Simulation summary

formula & symmetry & case & theory & result & expt. \\
\hline
niobium sulfide (Nb$_{2}$S) & #12 & (001) face & DFT-r2SCAN & work function 3.61 eV & - \\
GaSbSe$_{3}$ & #36 & - & r²SCAN+rVV10 & binding energy of a hydrogen-like donor 20.9 meV; orbital radius of a hydrogen-like donor 18.1 Å; static permittivity that screens a point charge 19.5 & - \\
Cs$_{2}$TeO$_{4}$(111) surface & #62 & - & r²SCAN+rVV10 & surface energy 0.34 J/m2 & - \\
bixbyite In2O3 & Ia-3 & Co on In's site & the study of a defect (r²SCAN, against HSE06's band edges) & defect's formation energy in mid-gap, under the growth that favours it 0.79 eV & - \\
tantalum nickel boride (Ta$_{4}$NiB) & #125 & (332) face, spin-paired calculation & DFT-r2SCAN & work function 4.39 eV & - \\
perovskite NaUO$_{3}$ & - & - & r²SCAN+U & energy of formation -3.12 eV/atom & formation enthalpy = -1497.6 kJ/mol (298.15 K, solution calorimetry) \\
intermetallic Fe$_{5}$Sn & #164 & - & DFT-r2SCAN & anisotropy field in r2SCAN 1.6 T; magnetic hardness κ in r2SCAN 0.64; bound on the energy product in r2SCAN 749 kJ/m³; magnetisation μ0M in r2SCAN 1.94 T & - \\
intermetallic La$_{3}$Cu$_{11}$ & #71 & - & r²SCAN+rVV10 & shear modulus 32 GPa; Young's modulus 86 GPa & - \\